Calculated properties

crystal & symmetry & system & theory & remark & result \\
\hline
gaseous ZrF3(NMe2) & - & name: (dimethylamido)trifluorozirconium & binary-encounter-Bethe (BEB) theory on G0W0 levels//ωB97X-D3(BJ) & not checked against measurements & total electron-impact ionization cross section at 10 eV 0.0740 Å²; total electron-impact ionization cross section at 12 eV 0.336 Å²; total electron-impact ionization cross section at 15 eV 1.04 Å²; total electron-impact ionization cross section at 20 eV 4.02 Å²; total electron-impact ionization cross section at 30 eV 8.83 Å²; total electron-impact ionization cross section at 50 eV 13.5 Å² \\
interstitial hydrogen in amorphous indium gallium zinc oxide (In:Ga:Zn = 2:1:2) & - & mean over samples & DD-PBE0 + transition-state theory with r2SCAN prefactors & a learned potential made the glass; the activation energy is too high, to judge by measurements & log10 of the defect's diffusivity in cm²/s (at 100 °C, Fermi level at the conduction band minimum, with trapping at charge -1) -18.2 \\
elemental silicon & - & (N$_{\mathrm{i}}$ + Ge$_{\mathrm{Si}}$) complex, total magnetic moment 1 μB for q = 0 and 0 μB for q = -1, metastable configuration at q = 0 & DFT-HSE06 & - & mass-weighted displacement ΔQ between the charge states (0/-1) 2.17 amu^½ Å; largest displacement of an atom between the charge states (0/-1) 0.41 Å \\
amorphous In-Zn oxide (In:Zn = 1:2) & - & O atom (bonded to 1 In and 3 Zn; 3.12 Å from the defect) at an O vacancy (charge +2; the missing O was bonded to 2 In and 2 Zn; nearest metals Zn at 2.2 Å, In at 2.5 Å, In at 2.6 Å, Zn at 2.7 Å and Zn at 3.1 Å) & DFT-r2SCAN & such values missed their lab check; a learned potential made the glass & quadrupole coupling C_Q of ¹⁷O 2.15 MHz; field-gradient asymmetry η 0.76 \\
zirconium boride & P6/mmm, No. 191 & Ge$_{\mathrm{Zr}}$, chemical potentials bounded by the elemental phases or spontaneous vacancy formation, competing compounds not considered & optB86b-vdW on r2SCAN geometries & not checked against measurements; may not be converged with the cell's size & solution energy (Zr-rich, Ge from bulk Ge) 6.12 eV; solution energy (B-rich, Ge from bulk Ge) 2.96 eV \\
freestanding (110)-oriented rutile GeO$_2$ (P42/mnm) film 6 cation layers thick & - & p(2×1), clean surfaces, 2 substitutional Y at Ge sites with 1 O vacancy per 36 Å² cell, dopants in the middle of the film & r2SCAN+rVV10 & not checked against measurements & mean change on doping in the bond vectors of cation layer 1 (counted from the surface, mean of both faces) 0.04 Å; mean change on doping in the bond vectors of cation layer 2 (counted from the surface, mean of both faces) 0.08 Å; mean change on doping in the bond vectors of cation layer 3 (counted from the surface, mean of both faces) 0.83 Å \\
otherwise hydrogen-terminated Ge(110) surface & - & reaction GeH3SiH3(g) → GeH2SiH3* + H* (dissociative adsorption) at two bonded surface atoms (bare Ge and bare Ge), in-plane supercell area 1.36 nm² & transition-state theory on rev-vdW-DF2//r2SCAN+rVV10 & r2SCAN+rVV10 missed its lab check on barriers & log10 of the rate of crossing the barrier in s⁻¹ (from the gas at 1 Torr, per free site, 300 °C) -2.3; log10 of the rate of crossing the barrier in s⁻¹ (from the gas at 1 Torr, per free site, 400 °C) -1.7; log10 of the rate of crossing the barrier in s⁻¹ (from the gas at 1 Torr, per free site, 500 °C) -1.3; log10 of the rate constant of crossing the barrier in s⁻¹ (from the adsorbed state, 300 °C) 5.8; log10 of the rate constant of crossing the barrier in s⁻¹ (from the adsorbed state, 400 °C) 6.7; log10 of the rate constant of crossing the barrier in s⁻¹ (from the adsorbed state, 500 °C) 7.4 \\
ruthenium oxide & P4$_2$/mnm, No. 136 & rutile-type, (110)[001] shear, all other stress components relaxed & DFT-r2SCAN & run without spin, though a magnetic state lies lower at the highest stress; past the peak, where the crystal may have given way; past the first instability in r2SCAN & strain normal to the plane (at 29.3% shear strain) 7.8 % \\